Calculated properties

We ran DFT-PBE on trigonal InBSb2 (P3m1) and found that its formation energy from the elements is 0.45 eV atom⁻¹.
We ran DFT-PBE on rhombohedral NaTaS3 (R3c) and found that its formation energy from the elements is -0.95 eV atom⁻¹.
We ran DFT-PBEsol on RuNiGe4 (R-3m) and found that its formation energy from the elements is -0.17 eV atom⁻¹.
We ran PBE+U on Eu4GeSiS8 (Pmc21) and found that its formation energy from the elements is -1.70 eV atom⁻¹.
We ran DFT-PBE on hexagonal CaCdAsCl (P-6m2) and found that its formation energy from the elements is -1.12 eV atom⁻¹.
When orthorhombic GdRu2BGe (Cmcm) is calculated with PBE+U, the formation energy from the elements is -0.47 eV atom⁻¹.
We ran DFT-PBE on rhombohedral InNO3 (R3m) and found that its formation energy from the elements is -0.56 eV atom⁻¹.
When Hf3SnO8 (P-1) is calculated with MACE-MPA-0 (machine-learned potential), the formation energy from the elements is -3.22 eV atom⁻¹.
We ran SevenNet-l3i5 (machine-learned potential) on PdNiGe2 (Pmc21) and found that its formation energy from the elements is -0.39 eV atom⁻¹.
We ran rSCAN on orthorhombic TiIrSi4 (Amm2) (remark: doubtful: it includes the strain energy of another functional's geometry) and found that its formation energy from the elements is -0.24 eV atom⁻¹.
When CoNi3Si4 (R3) is calculated with WC (remark: doubtful: it includes the strain energy of another functional's geometry), the formation energy from the elements is -0.54 eV atom⁻¹.
When orthorhombic Hf2NbCN2 (Imm2) is calculated with DFT-PBEsol (remark: doubtful: it includes the strain energy of another functional's geometry), the formation energy from the elements is -1.48 eV atom⁻¹.
When a free-standing 2D crystal of BiSc3Se3Te3 is calculated with MACE-MPA-0 (machine-learned potential), the formation energy from the elements is -1.14 eV atom⁻¹.
When Pb2Si3C3Sn2 (R3m) is calculated with DFT-PBEsol (remark: doubtful: it includes the strain energy of another functional's geometry), the formation energy from the elements is 0.38 eV atom⁻¹.
When TbMnGe2 (Immm) is calculated with DFT-PBE, the formation energy from the elements is -0.44 eV atom⁻¹.
We ran vdW-DF-cx on rhombohedral LiSbS3 (R3c) (remark: doubtful: it includes the strain energy of another functional's geometry) and found that its formation energy from the elements is -0.49 eV atom⁻¹.
We ran DFT-PBEsol on SnZn4O5 (R3m) and found that its formation energy from the elements is -1.35 eV atom⁻¹.
When tetragonal Sn2CSi (P-4m2) is calculated with DFT-PBEsol, the formation energy from the elements is 0.66 eV atom⁻¹.
When NaPO3 (R-3c) is calculated with DFT-PBE, the formation energy from the elements is -1.57 eV atom⁻¹. Experiment gives NaPO3 (phase not stated) a formation enthalpy of -1208 kJ/mol (298 K).
We ran optB88-vdW on rhombohedral CuIrNiAl (R3m) and found that its formation energy from the elements is -0.23 eV atom⁻¹.
We ran DFT-r2SCAN on Zr2HF (P-4m2) (remark: doubtful: it includes the strain energy of another functional's geometry) and found that its formation energy from the elements is -1.34 eV atom⁻¹.
When trigonal Ge2Ga2O5 (P-3m1) is calculated with rSCAN (remark: doubtful: it includes the strain energy of another functional's geometry), the formation energy from the elements is -1.22 eV atom⁻¹.
When ScAlN2 (R-3m) is calculated with MACE-MPA-0+D3(BJ) (machine-learned potential), the formation energy from the elements is -1.71 eV atom⁻¹.
When hexagonal Lu2F3Cl3 (P-6m2) is calculated with DFT-PBE (remark: doubtful: it includes the strain energy of another functional's geometry), the formation energy from the elements is -2.62 eV atom⁻¹.